First-principles data

a (11-20)-oriented wurtzite indium antimonide surface (#186) (t_film = 9.2 Å) was studied in DFT (PBE), where its ionization potential (IP) equals 4.75 eV. Experiment gives InSb (F-43m) an ionisation energy of 4.8 eV (photoemission threshold).
A nanosheet of tin selenide (SnSe) was studied in DFT (r2SCAN), where its ionization potential (IP) equals 4.26 eV.
Within DFT (PBEsol), a (110)-oriented Ni3Fe2Ru surface (#123) (t_film = 7.1 Å) is found to have a work function φ of 4.81 eV.
a (110)-oriented Heusler Co2MnSi surface (t_film = 3.9 Å) was studied in PET-OMat-S (machine-learned potential), where its surface formation energy equals 2.17 J/m².
Within optB86b-vdW, the (11-20) surface of TiCrC2 (R-3m) (8.8 Å film) (remark: doubtful) is found to have an electronic density of states near the Fermi level (within about 0.2 eV) of 0.467 states/eV per atom.
Within RPBE, the Ta_Zr defect in Sn2ZrS6 (#164) (1/4 substitution) (remark: doubtful) is found to have a total spin magnetic moment of the cell of 0.334 Bohr magnetons and a largest on-site spin moment of 0.120 Bohr magnetons.
The (100) surface of GeSiO4 (Cmmm) (6.1 Å film) was studied in MACE-MPA-0 (machine-learned potential), where its surface formation energy equals 0.93 J/m².
Within TPSS, lithium iodide (LiI) (#186) (remark: doubtful: it includes the strain energy of another functional's geometry) is found to have a formation energy of -1.36 eV per atom. As measured, LiI (cubic, Fm-3m) has a formation enthalpy of -270.3 kJ/mol (298 K).